Calculated properties

r²SCAN on HSE06 geometries predicts that titanium-site tungsten in rutile titanium(IV) oxide (charge +1, spin 1/2, about D2h symmetry, nucleus: O with 3 Ti at 1.94 to 1.97 Å, 4.62 Å from the atom with the most spin, mean of 4 alike) (remark: in a test radical the isotropic part was over 25% off the all-electron value) has a ¹⁷O isotropic hyperfine coupling constant of 0.03 MHz and an axial component of the ¹⁷O hyperfine tensor, (A∥ − A_iso)/2 of -0.42 MHz. r²SCAN+rVV10 predicts that polar orthorhombic (Pca21) Hf0.5Zr0.5O2 with Ca on 3.12% of the cation sites and compensating vacancies on 1.56% of the O sites ((111) film at +2% biaxial strain, one quasi-random Zr16Hf15CaO63 cell, single domain, axis 1 the long one and 3 along the polarization as counted from fluorite) (remark: not checked against measurements) has an elastic constant C44 of 78 GPa, an elastic constant C55 of 66 GPa and an elastic constant C66 of 101 GPa. ωB97M-V//ωB97X-D3(BJ) gives gaseous AlCl2(SMe) (name: dichloro(methanethiolato)aluminium) an Al 3s AO contribution to the excess-electron MO (optimized anion) of 33 %, an Al 3p AO contribution to the excess-electron MO (optimized anion) of 29 %, a Cl 3p AO contribution to the excess-electron MO (optimized anion) of 14 %, a S 3p AO contribution to the excess-electron MO (optimized anion) of 12 %, a proportion of the added electron's orbital lying outside the occupied shells of the free atoms at the optimized anion geometry of 10 % and an rms radius of the added electron's orbital at the anion equilibrium geometry of 2.1 Å. r²SCAN+rVV10 predicts that vinyltrimethylsilane adsorbed on hydroxylated α-Al2O3(0001), with 15.3 bridging OH per nm² (coverage 0.73 per nm², intact) has a shortest nonbonded distance from H of the adsorbed species to O of the substrate surface of 2.32 Å. r²SCAN+rVV10 gives wurtzite Al0.917Mg0.056Ta0.028N, 180° domain wall, (10-10) wall plane (the zigzag inversion boundary IDB*, one random arrangement of 216 sites) a unit-cell parameter a in the single-domain state of 3.129 Å and a c-axis lattice constant of the single-domain state of 4.991 Å. transition-state theory on ωB97M(2)//PBE0-D3(BJ) gives the gas-phase reaction TaI5 + H2O → TaI4(OH) + HI (remark: not checked against measurements; the barrier from the reactants' complex may be much higher) a log10 of the pseudo-first-order rate constant in s⁻¹ at 100 Pa of co-reactant and 200 °C of 0.1, a log10 of the pseudo-first-order rate constant in s⁻¹ at 100 Pa of co-reactant and 300 °C of 0.5 and a log10 of the pseudo-first-order rate constant in s⁻¹ at 100 Pa of co-reactant and 400 °C of 0.9. a collision-limit estimate on PBE0-D3(BJ) predicts that the gas-phase reaction Zr(NEt2)4 → Zr(NEt2)3 + NEt2 (remark: not checked against measurements) has a log₁₀ of the upper-bound high-pressure-limit rate coefficient in s⁻¹ at 200 °C of -18.2, a log₁₀ of the upper-bound high-pressure-limit rate coefficient in s⁻¹ at 300 °C of -11.4 and a log₁₀ of the upper-bound high-pressure-limit rate coefficient in s⁻¹ at 400 °C of -6.7. r2SCAN gives the 180-degree domain wall on (10-10) in R3c-phase LiTaO3 (the X wall, at -1% biaxial strain across the polar axis) (remark: not checked against measurements) a DW energy of 99 mJ/m², a domain-wall motion barrier per unit wall area of 16.7 mJ/m² and a difference in polarization between the domains on either side of the wall of 126.3 μC/cm². transition-state theory on r²SCAN+rVV10 gives the reaction MoCl5 → MoCl4* + Cl* at a full inhibitor layer of aniline (bound by aniline → C6H6N* + ½ H2; 4.3 per nm²) on clean NiAl(110) surface (0.92 nm² cell, gas at 10 Pa) (remark: not checked against measurements; from a constrained structure, not a true saddle; the adsorbed precursor is ionized, so this holds only at about one per cell; the inhibitors move aside, over an unknown barrier; the top may be a constrained point on the way into the layer; with estimated vibrations) a log₁₀ of the Arrhenius prefactor for the surface reaction starting from the adsorbed state, in s⁻¹, at 400 °C of 12.6 and a log10[k(400 °C)/s⁻¹] for the adsorbed precursor state reacting of -3.6. ωB97X-D3(BJ) predicts that the reactant complex of the gas-phase reaction Hf(CH3)2Cp2 + Si(OH)(CH3)(OSiH3)2 → Hf(OSi(CH3)(OSiH3)2)(CH3)Cp2 + CH4 (singlet; second reactant: a molecular model of a silanol beside a methyl; surface modeled: a low-k organosilicate) has a length of the Hf–C bond that is cleaved in the reaction of 2.27 Å, a Hf-C Mayer bond order (bond broken by the reaction) of 0.99, a length of the H–O bond that is cleaved in the reaction of 0.97 Å, a H-O Mayer bond order (bond broken by the reaction) of 0.86, a separation of the hafnium and oxygen atoms between which the reaction forms a bond of 4.02 Å and a Mayer bond order for the hafnium–oxygen bond established in the course of the reaction of 0.00. RPBE//rev-vdW-DF2 gives Si3H8/TiSi(210) (Si termination, lattice parameters b < c < a) (remark: the same calculation in rev-vdW-DF2 missed its lab check; an adsorbate has partly split) an adsorption energy, with more negative values meaning stronger binding of -0.94 eV and a formation energy referenced to gas-phase SiH4 and H2 of -0.74 eV. LAK gives Ca3Al2Ge2 [No. 71] (r2SCAN structure, axes a < b < c) a resistivity–mean free path product for transport along a, constant-λ approximation of 23.6 ×10⁻¹⁶ Ω m², a (ρ₀λ)_b, constant mean free path of 30.2 ×10⁻¹⁶ Ω m², a ρ₀λ product along c (constant mean free path approximation) of 293 ×10⁻¹⁶ Ω m² and a ρλ product (constant mean free path, from the direction-averaged conductivity) of 38.1 ×10⁻¹⁶ Ω m². optB88-vdW//rev-vdW-DF2 gives C adlayer on the mixed N/Ti-terminated TiN(100) surface (1.07 nm² cell) (remark: not checked against measurements; the surface itself rearranges; at best metastable in rev-vdW-DF2) an average formation energy per adsorbate with respect to CH4 and H2 gases, 7.5 adsorbates/nm² of 3.33 eV. rev-vdW-DF2 gives the BH2N(C(CH3)(NCH(CH3)2))(CH(CH3)2)/Cu(111) adsorption system (remark: this method missed its lab check) an adsorption energy, with more negative values meaning stronger binding of -1.06 eV and a ΔE_form (ref. BH3(g), NH3(g), CH4(g), H2(g)) of 4.15 eV. r²SCAN + a Boltzmann size-effect model gives OsAl [No. 221] ((111) top surface, current along [10-1], single crystal with fully diffuse surfaces) (remark: not checked against measurements; its bulk resistivity comes from a calculation that missed its lab check) a resistivity of a 5 nm wide square wire at 295 K of 17.7 μΩ·cm, a resistivity of a 10 nm wide square wire at 295 K of 12.1 μΩ·cm and a resistivity of a 20 nm wide square wire at 295 K of 9.19 μΩ·cm. PBE0-D3(BJ)//ωB97X-D3(BJ) predicts that the gas-phase ion-pair formation e⁻ + SiMe2(NMe2)2 → SiMe(NMe2)2⁺ + CH3⁻ + e⁻ (remark: not checked against measurements) has a thermochemical threshold at 0 K of 9.04 eV. r²SCAN+rVV10 predicts that Mg-substituted wurtzite ZnO (41.7% cation-site substitution) (stress-free, one quasi-random Zn28Mg20O48 cell) (remark: not checked against measurements) has a low-frequency dielectric constant for E ⊥ c, clamped cell of 6.98 and a static dielectric constant along c at fixed strain of 7.97. r²SCAN ΔSCF on HSE06 geometries gives the mean line of the regular Ge atoms inside the Si0.25Ge0.75 in a stack of SiO2 on relaxed Si0.25Ge0.75(001) (remark: one small model of the interface; the alloy is an ordered stand-in) a Ge 2p binding energy relative to gas-phase GeH4 (solid referenced to the Si0.25Ge0.75 valence band maximum, gas to the vacuum level) of -7.57 eV. harmonic transition-state theory on RPBE//rev-vdW-DF2 predicts that Al(N(CH3)2)* → Al* + N(CH3)2* on the Mo(110) surface has a 200 °C forward rate constant, log10(k/s⁻¹) of 7.3, a 300 °C forward rate constant, log10(k/s⁻¹) of 8.3, a 400 °C forward rate constant, log10(k/s⁻¹) of 9.0 and a log10 of the reverse reaction rate per site in s⁻¹ at unit coverages and 300 °C of 7.9. r²SCAN+rVV10 gives an Al atom (in CH3Al; bonded to C, and to 2 O of the surface) of the adsorbed product of the step O-H* + O-AlMe2* → (O)2AlMe* + CH4 (earlier: AlMe3 monomer binds at O-H and loses Me as CH4) on amorphous SiO2 with 4.1 OH groups/nm² (coverage 0.69 per nm²) (remark: one small patch, and a learned potential made the glass; the surface is metastable, as it has a lower form; the product may have lower forms) an Al–C bond length of 1.92 Å, a shortest Al(adsorbate)–O(surface) bond length of 1.69 Å, a d_max(Al–O) to the surface of 1.70 Å and a Δz above the uppermost heavy atom of the adsorbate-free surface of 0.5 Å. LDA predicts that polar o-Hf0.5Zr0.5O2 with 18.8% of the cations replaced by Tm and 4.69% of the O sites left vacant as compensation (stress-free, one quasi-random Hf13Zr13Tm6O61 cell) (remark: the polar phase is strongly distorted) has an orientationally averaged static dielectric constant, clamped cell of 27.8, a low-frequency dielectric constant along [100], the long axis, at constant strain of 21.4, a static dielectric constant along b at fixed strain of 25.3 and a static dielectric tensor component ε33 at fixed strain, with 3 along the polar axis c of 36.7. PBEsol predicts that monoclinic Hf0.5Zr0.5O2 (P21/c) alloyed with Sc and Nb at 12.5% and 12.5% of the metal sites, respectively (stress-free, one quasi-random Hf12Zr12Sc4Nb4O64 cell) (remark: not checked against measurements) has a shortest pseudocubic lattice parameter of 5.083 Å, an intermediate pseudocubic lattice parameter of 5.168 Å and a longest edge of the pseudocubic cell of 5.258 Å. HSE06 ΔSCF on r²SCAN geometries predicts that indium-site zirconium in cubic diindium trioxide (charge +1, on the In site with 6 O at 2.13 to 2.23 Å, atom: O with 1 Zr at 2.10 Å and 3 In at 2.19 to 2.30 Å, 2.1 Å from the defect) (remark: such values missed their lab check) has an EB(O 1s) − EB(O 1s, perfect crystal) of 0.60 eV. r²SCAN+rVV10 predicts that a shorted capacitor of wurtzite Al0.67Sc0.33N (0001) between Pt(111) electrodes (8 cation planes thick, ordered alloy with zigzag chains of the rarer cation, fcc Pt strained to fit the film, abrupt single-domain model, with Si in place of all the outermost cations at its top interface, polarized away from the top interface, at the interface that the polarization points away from) (remark: not checked against measurements; the film reconstructed here) has a number of contacts from film N to electrode Pt, normalized by interface area of 7.2 per nm², a shortest distance from a film nitrogen atom to an electrode platinum atom of 2.14 Å, an average N(film)–Pt(electrode) bond length of 2.21 Å, a number of contacts from film Si to electrode Pt, normalized by interface area of 10.9 per nm², a shortest distance from a film silicon atom to an electrode platinum atom of 2.22 Å and an average Si(film)–Pt(electrode) bond length of 2.38 Å. PBEsol + transition-state theory with r²SCAN vibrations gives rhodium monosilicide (RhSi) [No. 62] (stoichiometric crystal) (remark: the same calculation in r2SCAN missed its lab check on diffusion in compounds; a lower path may exist) an Ea of the formula-unit net-transport diffusivity (not tracer) at 300 °C, ∥ a of 5.06 eV, a log10 Da of whole formula units (Da in cm²/s, net transport along a, not tracer) at 100 °C of -65.4, a log10 Da of whole formula units (Da in cm²/s, net transport along a, not tracer) at 300 °C of -41.9 and a log10 Da of whole formula units (Da in cm²/s, net transport along a, not tracer) at 400 °C of -35.3. DD-PBE0 on HSE06 geometries predicts that a substitutional carbon atom complexed with a silicon vacancy in elemental silicon (Si) (charge +1, spin 1/2, about C3v symmetry, nucleus: Si with 4 Si at 2.35 to 2.36 Å, 6.16 Å from the atom with the most spin, mean of 3 alike) (remark: sensitive to the k-mesh) has a spin-up minus spin-down electron count in the atom's Voronoi cell of 0.008 electrons. RPBE//rev-vdW-DF2 predicts that loss of one H atom from adsorbed SiHI3 to the surface, forming SiI3* and H*, on Si-terminated WSi2(112) in the tetragonal phase (remark: a pose with a barely broken bond is lower; further bonds break past the saddle; the reactant is unbound in this method, so this means little) has a barrier height from the adsorbed reactant to the transition state of 0.27 eV. r²SCAN+rVV10 on rescaled rev-vdW-DF2 geometries gives Sn substituting for one Ta atom at a depth of 0.8 Å in Si-terminated TaSi2(10-12) (Sn relaxes off the site) (remark: the same calculation in rev-vdW-DF2 missed its lab check on pure metals) a substitutional defect formation energy with chemical potentials from solid α-Sn and solid Ta of 1.80 eV. r²SCAN with half a core hole gives an O atom (neighbours Zn at 2.05 Å (which has 4 O), In at 2.13 Å (5 O), In at 2.13 Å (5 O), In at 2.14 Å (6 O); 2.67 Å from the defect) at an O vacancy (charge 0; the missing O was bonded to 3 In and 1 Zn; nearest metals Zn at 1.9 Å, In at 2.1 Å, In at 2.2 Å, In at 2.7 Å and Zn at 3.3 Å) in amorphous In-Zn oxide (In:Zn = 1:1) (1 eV broadening, energy scale calibrated to ZnO's measured peak) (remark: such values missed their lab check; a learned potential made the glass; the structure isn't a minimum in HSE06; it may ionize in a larger cell) a X-ray absorption onset E_onset at the O K edge (0.25 Mb criterion) of 530.41 eV, an O K-edge XAS centroid (528–548 eV) of 538.29 eV, a position of the 1st of 4 absorption peaks at the O K edge of 533.3 eV, an absorption peak position E_peak at the O K edge (peak 2 of 4) of 537.8 eV, an energy position of peak 3 of 4 in the O K-edge absorption spectrum of 544.0 eV and an energy position of peak 4 of 4 in the O K-edge X-ray absorption near-edge structure of 546.8 eV. r²SCAN+SOC + Boltzmann transport with a constant mean free path predicts that Sc3OsC4 [No. 71] (r2SCAN structure, axes a < b < c) (remark: the same calculation in r2SCAN missed its lab check; the mean Hall coefficient's sign depends on the scattering that is assumed; so anisotropic that a polycrystal's value can lie far from the mean) has a Hall carrier concentration nH at 295 K (from the magnitude of the mean RH) of 3.81 ×10²² cm⁻³ and a Hall mobility per nm of mean free path at 295 K of 0.879 cm2/V·s. scalar-relativistic MP2 predicts that the germanium–rhenium neutral-atom pair in isolation (lowest electronic state found, spin-unrestricted) (remark: less sure, as one determinant describes the pair poorly; unlike r2SCAN's) has a net number of unpaired electrons at 1.3 Å of 1. RPBE//rev-vdW-DF2 gives Mo(HF)(NH)F3 on Mo/N-terminated β-Mo2N(001) (remark: the same calculation in rev-vdW-DF2 missed its lab check) an E_form using solid Mo and HF, NH3 and H2 gases as references of -3.41 eV.